Calculated properties

[HSE06] near-interfacial oxygen vacancy in the HfO2/Ge(001) system, 1.1 Å into the amorphous HfO2 from interface 2, the lower (001) face of Ge against HfO2, at a site bonded to 1 Ge + 1 Hf (remark: one site in one model; one charge is only metastable; includes a wider rearrangement of the stack; a nearby site is lower; a lower state of another sort isn't counted; not converged with the cell's size; this method missed its lab check): thermodynamic charge-state transition energy (0/-1) from the top of the germanium valence band = 1.91 eV, Ec − E(0/-1), Ge = -1.24 eV, ε(0/-1) − E_VBM, a-HfO2 = 3.69 eV, CTL (0/-1) depth below the a-HfO2 CBM = 1.87 eV, thermodynamic charge-state transition energy (0/-2) from the top of the germanium valence band = 1.65 eV, Ec − E(0/-2), Ge = -0.98 eV
[r²SCAN-D4/SMD//B3LYP-D4 with no outer waters and a literature proton hydration energy] proton dissociation step [La(NH2OH)(H2O)7]^3+ <=> [La(NH2OH)(OH)(H2O)6]^2+ + H^+ in water, ligand, in any protonation state: hydroxylamine (remark: the same calculation in ωB97M-V/SMD missed its lab check; the method's mean absolute error on like measurements is 4.0 log units): ionisation constant pKa at 25 °C = 8.1
[binary-encounter-Bethe (BEB) theory on G0W0 levels//ωB97X-D3(BJ)] gaseous nacnac, name: the neutral radical of the N,N'-dimethyl-2,4-pentanediiminato ligand (remark: not checked against measurements): electron energy at the ionization cross section maximum = 74 eV
[PBEsol] B diffusion along the Σ3(112)[1-10] symmetric tilt GB in fcc Ir (remark: the same calculation in r2SCAN missed its lab check): activation energy for diffusion along [1-10] (including any defect formation energy) = 1.19 eV, activation energy for diffusion along [11-1] (including any defect formation energy) = 3.91 eV, activation energy difference relative to bulk diffusion, along the easiest direction = -1.31 eV, Qgb − Qv + E_seg (minimum over directions, E_seg < 0 for segregation) = -3.04 eV
[HSE06] wurtzite aluminum nitride (P63mc), Al vacancy neighboring Zn substituting for Al (V_Al–Zn_Al), charge -1, spin 3/2, about Cs symmetry, nucleus: N with 3 Al at 1.86 to 1.89 Å, 3.49 Å from the atom with the most spin, mean of 2 alike: isotropic part of the nitrogen-14 hyperfine tensor = 10.0 MHz, ¹⁴N anisotropic hyperfine constant b (A∥ = a + 2b) = 11.6 MHz, CQ(¹⁴N) = 5.10 MHz, ηQ = 0.03, net unpaired spin inside the atomic Voronoi polyhedron = 0.764 electrons, net s-electron spin within the atom's projector augmented-wave sphere = 0.020 electrons
[r2SCAN] amorphous In-Zn mixed oxide with a molar In-to-Zn ratio of 1:3, O atom (bonded to 2 In and 2 Zn; to 1 In and 2 Zn without the defect; 3.99 Å from the defect) at an O vacancy holding two H (charge 0; as two H on metals; the missing O was bonded to 1 In and 3 Zn; nearest metals In at 2.0 Å, Zn at 2.1 Å, Zn at 2.1 Å, Zn at 2.3 Å and In at 3.3 Å) (remark: such values missed their lab check; a learned potential made the glass): ¹⁷O quadrupole coupling constant (C_Q) = -1.67 MHz, asymmetry parameter η of the electric field gradient tensor = 0.67
[RPBE//rev-vdW-DF2] Ni(dmap)2 adsorbed on Al/Ni-terminated NiAl(110) precovered with 1.8 CH3CH(CH2)CH3 per nm², 1.64 nm² cell, dmap: 1-dimethylamino-2-propoxide (remark: the same calculation in rev-vdW-DF2 missed its lab check on clean surfaces): Ead (negative = bound) = -0.04 eV, coverage-induced change in adsorption energy from the clean surface (positive if weaker) = 0.25 eV
[transition-state theory on r²SCAN+rVV10] non-crystalline TiO2, reaction Ti-O + H2S → Ti-SH + H-O of one molecule with one Ti-O bond, at one 1.88 Å bond picked for a low transition state, with the attacked Ti bonded to 6 O, and the leaving O to 3 Ti at angles of 94° and 131° to the bond (remark: not checked against measurements; a learned potential made the glass; other bonds change too; may be several orders of magnitude too high; the search is unsure in glasses with a metal; the attacked bond doesn't fully break; includes a lasting rearrangement of the glass; a higher saddle may lie on the way; no tunnelling or back reaction): log10 per-bond rate (s⁻¹, equilibrated with 1 bar of gas, 25 °C) = -8.6
[PBEsol on HSE06 geometries] tetragonal germanium dioxide, Hg substituting for Ge (Hg_Ge), charge 0, spin 1, about D2h symmetry, nucleus: Hg with 6 O at 2.06 to 2.08 Å, part of the defect and with the most spin (remark: the isotropic part lacks core polarization): A_iso(¹⁹⁹Hg) = -472 MHz, anisotropic ¹⁹⁹Hg hyperfine constant b (A∥ = a + 2b) = -18.6 MHz
[HSE06] interstitial H near the interface of SiO2 on relaxed Si0.5Ge0.5(001), 8.6 Å into the Si0.5Ge0.5 from interface 1, bonded to 2 Si at charge +1, bonded to 1 Si at charge -1 (remark: one site in one model; a metastable level; this method missed its lab check): ε(0/-1) − E_VBM, a-SiO2 = 4.38 eV, CTL (0/-1) depth below the a-SiO2 CBM = 3.09 eV
[rev-vdW-DF2] adsorbed HF on tetragonal MoSi2(112) (Si termination, 9.7 F/nm² preadsorbed), 1.24 nm² cell (remark: the surface itself rearranges; may include a further rebuilding of the surface): net adsorbate charge (Bader partitioning of the electron density) = -0.01 e, ΔWF on adsorption = -0.10 eV, largest harmonic frequency of the adsorbed species = 3686 cm⁻¹
[rev-vdW-DF2] Mo(110) covered by half a monolayer of O in 3-fold hollow sites with (2×1) periodicity, band of the up-and-down vibration of H bonded to three Mo (mixed with the in-plane vibration of H bonded to three Mo; one mode per cell) at the reacting site after the step H2S → SH* + H* (H2S dissociates at a bond to H), 1.1 nm² cell (remark: not checked against measurements; the product may have lower forms): per-cell infrared absorption intensity for light polarized normal to the surface = 0.4 km/mol
[r2SCAN] amorphous In-Ga-Zn oxide (In:Ga:Zn = 3:1:1), O atom (bonded to 2 In and 1 Ga; 3.57 Å from the defect) at interstitial H (charge +1; as a hydroxyl; nearest metals Zn at 2.2 Å, In at 2.4 Å, In at 2.6 Å, Ga at 2.6 Å and In at 2.9 Å) (remark: not checked against measurements; a learned potential made the glass; without the cell's charged background, about 0.2 eV higher per unit of positive charge; with the core hole its sign may differ): initial-state O 1s binding energy relative to the average for oxygen in the defect-free film = -0.01 eV, O 1s binding energy shift in the initial-state approximation, relative to the same atom without the defect = 0.12 eV
[rev-vdW-DF2] Hf(HN(CH3)2)(N(CH3)2)CpN adsorbed on Hf/N-terminated HfN(100) (remark: some starts fell apart, so it may be short-lived): net adsorbate charge (Bader partitioning of the electron density) = -2.19 e, work function change upon adsorption at one adsorbate per 1.54 nm² = -0.65 eV, largest harmonic frequency of the adsorbed species = 3332 cm⁻¹
[r2SCAN] amorphous Ga-Zn oxide (Ga:Zn = 1:2), Zn atom (bonded to 4 O; 3.87 Å from the defect) at an O vacancy (charge +2; the missing O was bonded to 1 Ga and 3 Zn; nearest metals Zn at 2.1 Å, Zn at 2.3 Å, Zn at 2.5 Å, Ga at 3.1 Å and Zn at 3.3 Å) (remark: not checked against measurements; a learned potential made the glass; includes a lasting rearrangement of the glass; without the cell's charged background, about 0.2 eV higher per unit of positive charge; with the core hole its sign may differ): initial-state Zn 1s binding energy relative to the average for zinc in the defect-free film = -0.37 eV, Zn 1s binding energy shift in the initial-state approximation, relative to the same atom without the defect = 0.17 eV
[RPBE//rev-vdW-DF2] an adlayer of CH3O on Al-terminated D023-ZrAl3(110), 1.47 nm² cell (remark: not checked against measurements; the surface itself rearranges; at best metastable in rev-vdW-DF2; may be far too high, as forms that rebuild the surface were set aside): ΔEf per adsorbate at θ = 12.2 nm⁻² (ref. CH4(g), H2O(g), H2(g)) = 0.98 eV, ΔEf per adsorbate at θ = 16.3 nm⁻² (ref. CH4(g), H2O(g), H2(g)) = 2.13 eV
[r²SCAN+rVV10 on rescaled rev-vdW-DF2 geometries] Rh in place of one Si atom 1.6 Å below the Ni/Si-terminated NiSi(010) surface, axes b < a < c (remark: the same calculation in rev-vdW-DF2 missed its lab check on pure metals; a host atom moved far off its site): reaction energy ΔE for host + Rh(s) → Rh-substituted host + Si(s) = 0.63 eV, seg. energy (ref. like site at depth 5.0 Å, negative favors this site) = -1.39 eV
[CCSD(T)//ωB97X-D3(BJ)] gas-phase dissociative ionization e⁻ + YH(OEt)2 → Y(OEt)2 + H⁺ + 2 e⁻ (remark: not checked against measurements): reaction threshold energy from thermochemistry at 0 K = 16.52 eV
[RPBE on rescaled r²SCAN geometries] VSi2 (vanadium disilicide) (P6222), nitrogen trapped by the silicon vacancy, N next to 1 Si and 3 V (remark: not checked against measurements): vacancy trapping energy of interstitial nitrogen neglecting zero-point energy (positive when trapping is favorable) = 1.36 eV, zero-point-corrected vacancy binding energy E_bind of interstitial N (ZPE from r2SCAN, positive when binding is favorable) = 1.39 eV
[PW6B95-D3(BJ)//ωB97X-D3(BJ)] the gas-phase silylation PtCl2(CO)2 + SiHCl3 → Pt(SiCl3)Cl(CO)2 + HCl (remark: not checked against measurements; a lower saddle may exist): enthalpy of the singlet transition state for step 2 of 2 relative to the separated reactants at 298 K = 102.1 kJ mol⁻¹
[r2SCAN] Si dangling bond (backed by three C) with added OH near the interface of Al2O3 on 4H-SiC(0001), 0.9 Å into the 4H-SiC from interface 1, the Si face, (0001), of 4H-SiC against Al2O3 (remark: one site in one model; the passivant also bonds to other atoms; its depth differs with its charge; this method missed its lab check): d(O-H), q = 0 = 0.982 Å, O-H stretch harmonic vibrational frequency in the 0 charge state = 3392 cm⁻¹, anharmonic O–H stretching frequency, charge state 0 = 3124 cm⁻¹, harmonic O–deuterium stretch wavenumber, q = 0 = 2469 cm⁻¹, O-D local vibrational mode (LVM) frequency with anharmonic correction, charge state 0 = 2328 cm⁻¹
[harmonic transition-state theory on rev-vdW-DF2] reaction Ti(N(CH3)2)2Cl2* → Ti(N(CH3)2)2Cl* + Cl* on Si-terminated C49-TiSi2(021) (axes a < c < b) (remark: this method missed its lab check on barriers; no saddle, as the path falls straight to the products): log10 of the forward rate constant in s⁻¹ at 200 °C = 10.8, log10 of the forward rate constant in s⁻¹ at 300 °C = 11.0, log10 of the forward rate constant in s⁻¹ at 400 °C = 11.2, log10 of the reverse rate coefficient in s⁻¹ per surface site at 300 °C, for unit coverages of the reacting species = 7.7, log10 of the reactive sticking probability at 300 °C = 0.0
[r²SCAN molecular dynamics] Si2N2O (disilicon dinitride oxide), Si recoil, sinoite structure, axes c < b < a, bonded to 3 N and 1 O, 200-atom cell at 0 K, kicked along [-1 0.3 -0.33], 23° from pointing at a bonded neighbour, on a line that passes 0.6 Å from the O atom 1.5 Å ahead (remark: not checked against measurements): total formation energy of the relaxed defects left by a recoil of 32.6 eV = 7.42 eV, total formation energy of the relaxed defects left by a recoil of 35.7 eV = 8.46 eV
[harmonic transition-state theory on RPBE//rev-vdW-DF2] dissociation of adsorbed CH3CH(CH3)OH into adsorbed CH3CH(CH2)OH and H on O-precovered Ru(0001) (9.8 O atoms per nm²), 1.02 nm² cell (remark: the barrier may be too high, as the path starts above the reactants' lowest state; may be too fast, as any rise to the separated fragments isn't counted): log10 of the forward rate constant in s⁻¹ at 200 °C = -1.4, log10 of the forward rate constant in s⁻¹ at 300 °C = 0.9, log10 of the forward rate constant in s⁻¹ at 400 °C = 2.4
[r²SCAN+rVV10] HfO2(-111) (monoclinic, hydroxylated, terminal OH 2.3/nm², bridging OH 2.3/nm²), band of the O-H stretch of OH bonded to Hf (one mode per cell) at the reacting site before the step O-H* + RuCp2 → O-Ru(C5H5)* + CpH, 1.3 nm² cell (remark: not checked against measurements): per-cell infrared absorption intensity for light polarized normal to the surface = 9.8 km/mol
[RPBE ΔSCF on r²SCAN+rVV10 geometries] uncovered, distorted (100) face of TaN in its cubic phase, surface Ta atom (bonded to H and 4 N, and to Si of the adsorbate; 0.5 Å below the adsorbate-free surface's top heavy atom; one of 2 alike) beside reacted SiH3 (split into SiH (on N and Ta) and 2 × H (on Ta)), coverage 0.65 per nm² (remark: its lab check passed, but had no case like this; the thin slab distorts; the surface is metastable, as it has a lower form; the slab is probably too thin, so it may be 0.4 eV off; its calibration, in a metal, may not carry over; other products may be lower): binding energy of the Ta 4f7/2 photoemission line (zero at the Fermi level, calibrated using one measured line) = 22.97 eV
[r2SCAN] Si3N4 (silicon nitride) (P63/m), (10-10) cleavage through a layer of interstitial H, β-Si3N4-type structure, 9.06 H per nm² or 2 per primitive cell of the plane, neutral cell, cut between atomic planes 1.24 Å apart, with Si outermost on both sides (remark: the guest affects this cut only indirectly): normal traction Tn at rigid opening δ = 0.25 Å = 49.4 GPa, normal traction Tn at rigid opening δ = 0.45 Å = 56.5 GPa, normal traction Tn at rigid opening δ = 0.65 Å = 53.3 GPa, normal traction Tn at rigid opening δ = 0.9 Å = 44.7 GPa, normal traction Tn at rigid opening δ = 1.4 Å = 20.6 GPa, normal traction Tn at rigid opening δ = 2.2 Å = 3.72 GPa
[transition-state theory on PBE0-D3(BJ) on r²SCAN+rVV10 geometries] borosilicate glass with four B to 15 Si (modelled as Si30B8O72), one NH3 molecule (remark: not checked against measurements; the glass is a bond-switching model; uncertain by an order of magnitude or more; a real film may be far more permeable; in some cells a lower path may be missing): log10 permeability in mol/(m s Pa) at 200 °C (dilute-gas limit, median of 5 cells) = -23.5, log10 permeability in mol/(m s Pa) at 400 °C (dilute-gas limit, median of 5 cells) = -21.1, log10 permeability in mol/(m s Pa) at 900 °C (dilute-gas limit, median of 5 cells) = -18.5
[PBEsol with a finer k-mesh on r²SCAN+rVV10 geometries] shorted capacitor of polar (Pca21) Hf0.5Zr0.5O2 (001) on Ti-ended TiN(111) and under Ta-ended TaN(111), 8 cation planes thick, ordered alloy, rock-salt TiN and rock-salt TaN strained to fit the film, abrupt single-domain model, polarization counted from cubic fluorite, polarized away from the top interface (remark: the same calculation in HSE06 missed its lab check; an electrode reconstructed; the film became distorted at an interface): electron injection barrier at the electrode from which the polarization points away = 0.83 eV, Schottky barrier for electrons ΦBn (P toward the contact) = 0.27 eV, p-type SBH (polarization away from the interface) = 3.18 eV, p-type SBH (polarization into the interface) = 3.74 eV
[TASK] S substituted for the threefold-coordinated N of a dangling bond backed by three Ga, near the interface of Si3N4 with the polar faces of GaN, 1.0 Å into the GaN from interface 2, the N face, (000-1), of GaN against Si3N4 (remark: one site in one model; shallow levels aren't counted; the carrier is trapped on other atoms nearby): equilibrium trap charge state with the Fermi level at Ev of GaN = 1 e, thermodynamically stable charge state at EF = E_CBM in GaN = 0.00 e
[PBE0-D3(BJ)] gas-phase reaction Sc(Me-amd)3 → Sc(CH3NC(CH3)NCH2)(Me-amd) + HMe-amd, HMe-amd: N,N'-dimethylacetamidine, Me-amd: N,N'-dimethylacetamidinate (remark: the same calculation in ωB97M-V missed its lab check on main-group barriers; the saddle lies below the separated products; a bond opens before this saddle, over an unknown barrier): ΔS‡(298 K, 1 bar), single step = -28 J/(mol K)
[HSE06] hexagonal gallium nitride, Si substituting for Ga neighboring Ca substituting for Ga (Si_Ga–Ca_Ga), charge +1, spin 1/2, about C1 symmetry, nucleus: Ga with 4 N at 1.94 to 1.95 Å, 3.38 Å from the atom with the most spin (remark: the isotropic part lacks core polarization): A_iso(⁶⁹Ga) = -11.5 MHz, anisotropic part (A∥ − a_iso)/2 of the ⁶⁹Ga hyperfine interaction = 0.54 MHz